Q: What does r2SCAN+rVV10 give for Rb₂KYBr₆ (P2₁/c)?
A: The hole mass (at 4° from the normal to the ab plane) is 11 m_e, the hole mass (along b) is 22 m_e and the hole mass (at 4° from a) is 28 m_e.

Task: estimate the r2SCAN+rVV10 result for InCSO₃F₃ (P-1).
Answer: hole mass (at 6° from [1−10]) 3.0 m_e, hole mass (at 18° from [110]) 8.7 m_e and hole mass (at 3° from the normal to the ab plane) 16 m_e

Task: estimate the r2SCAN+U result for LiZn₂V₃O₈ (C2/c).
Answer: hole mass (along b) 4.2 m_e, hole mass (at 13° from a) 4.3 m_e and hole mass (at 13° from the normal to the ab plane) 11 m_e

Q: What does r²SCAN give for Ba₄Zr₃TiO₁₂ (I4mm)?
A: The hole mass (in the ab plane) is 1.8 m_e and the hole mass (along c) is 3.5 m_e.

Q: What does r²SCAN give for Ba3Al10GeO20 (C2/m)?
A: The hole mass (at 19° from [101]) is 2.6 m_e, the hole mass (along b) is 4.3 m_e and the hole mass (at 20° from c) is 9.3 m_e.

Task: estimate the r2SCAN+rVV10 result for MgIn2Po4 (I-42m).
Answer: hole mass (in the ab plane) 0.43 m_e and hole mass (along c) 0.53 m_e

Task: estimate the r2SCAN+rVV10 result for PdH₂Br₆ (C2/c).
Answer: hole mass (along a) 1.4 m_e, hole mass (normal to the ab plane) 5.3 m_e and hole mass (along b) 9.1 m_e

Q: What does r2SCAN+U+rVV10 give for V3TeI4Cl3 (Cm)?
A: The hole mass (along b) is 2.3 m_e, the hole mass (along a) is 2.7 m_e and the hole mass (along c) is 14 m_e.

Task: estimate the r²SCAN result for Rb2Cd2PoO6 (C2/m).
Answer: hole mass (along b) 2.6 m_e, hole mass (at 8° from a) 8.1 m_e and hole mass (at 8° from the normal to the ab plane) 31 m_e

Q: What does r2SCAN+U give for Ag₂NiGaF₇ (Imma)?
A: The hole mass (along b) is 19 m_e and the hole mass (along a) is 33 m_e.

Q: What does r2SCAN+rVV10 give for C5H6AgClN2O4 (P-1)?
A: The hole mass (at 12° from [111]) is 1.6 m_e, the hole mass (at 14° from a) is 9.9 m_e and the hole mass (at 10° from [1−11]) is 24 m_e.

Task: estimate the r2SCAN+rVV10 result for InS (P-6m2).
Answer: hole mass (in the ab plane) 2.1 m_e and hole mass (along c) 0.16 m_e

Task: estimate the r2SCAN+U result for CeIn₂GaI₆ (R3).
Answer: hole mass (in the ab plane) 0.87 m_e and hole mass (along c) 3.4 m_e

Q: What does r²SCAN give for NaInSnF₆ (P4₂nm)?
A: The hole mass (in the ab plane) is 2.1 m_e and the hole mass (along c) is 16 m_e.

Q: What does r2SCAN+rVV10 give for K₂OsBr₆ (I4/mmm)?
A: The hole mass (in the ab plane) is 1.3 m_e.

Task: estimate the r²SCAN result for RuSeS (Pmn2₁).
Answer: hole mass (along b) 0.69 m_e, hole mass (along c) 1.1 m_e and hole mass (along a) 2.0 m_e

Task: estimate the r2SCAN+U+rVV10 result for TlBiMnCl₆ (P-31c).
Answer: hole mass (in the ab plane) 3.1 m_e and hole mass (along c) 1.8 m_e

Q: What does r²SCAN give for Tl5BiF8 (R-3m)?
A: The hole mass (in the ab plane) is 1.4 m_e and the hole mass (along c) is 7.3 m_e.

Q: What does r²SCAN give for RbSc(SeO₄)₂ (P-3)?
A: The hole mass (in the ab plane) is 8.0 m_e and the hole mass (along c) is 7.5 m_e.

Task: estimate the r²SCAN result for RbZn₂SbH₂ (Cmcm).
Answer: hole mass (along a) 0.44 m_e, hole mass (along b) 1.5 m_e and hole mass (along c) 1.7 m_e

Q: What does r2SCAN+rVV10 give for TlHg₅Cl₁₁ (C2/m)?
A: The hole mass (along c) is 0.38 m_e.

Task: estimate the r2SCAN+rVV10 result for Tl2HgBr4 (C2/m).
Answer: hole mass (along b) 0.72 m_e, hole mass (at 15° from the normal to the ab plane) 1.1 m_e and hole mass (at 15° from a) 3.5 m_e

Q: What does r2SCAN+rVV10 give for Mg(NO₃)₂ (P-3m1)?
A: The hole mass (in the ab plane) is 1.6 m_e and the hole mass (along c) is 9.5 m_e.

Q: What does r2SCAN+rVV10 give for C₁₀H₁₆Cl₂N₄ (C2/c)?
A: The hole mass (along b) is 1.3 m_e, the hole mass (at 5° from a) is 12 m_e and the hole mass (at 5° from the normal to the ab plane) is 47 m_e.

Q: What does r2SCAN+rVV10 give for LaGaBr₄ (C2/m)?
A: The hole mass (along c) is 0.60 m_e, the hole mass (along b) is 4.2 m_e and the hole mass (normal to the bc plane) is 34 m_e.

Task: estimate the r²SCAN result for Cs2HgPu3O12 (C2/m).
Answer: hole mass (at 18° from the normal to the ab plane) 2.4 m_e, hole mass (at 18° from a) 7.5 m_e and hole mass (along b) 7.6 m_e

Q: What does r2SCAN+U give for Li₅WBr₈ (Cmmm)?
A: The hole mass (along a) is 25 m_e.

Q: What does r²SCAN give for Ca(OH)₂-II?
A: The hole mass (along c) is 0.88 m_e, the hole mass (along b) is 21 m_e and the hole mass (normal to the bc plane) is 32 m_e.

Q: What does r2SCAN+rVV10 give for SbSeF (P3m1)?
A: The hole mass (in the ab plane) is 1.1 m_e and the hole mass (along c) is 0.30 m_e.

Task: estimate the r2SCAN+rVV10 result for MoTeSe (P-3m1).
Answer: hole mass (in the ab plane) 0.81 m_e

Task: estimate the r2SCAN+rVV10 result for Cs2IrCl5F (I4mm).
Answer: hole mass (in the ab plane) 4.4 m_e and hole mass (along c) 9.8 m_e

Task: estimate the r2SCAN+rVV10 result for KAuCl₂ (R-3m).
Answer: hole mass (in the ab plane) 2.0 m_e and hole mass (along c) 1.7 m_e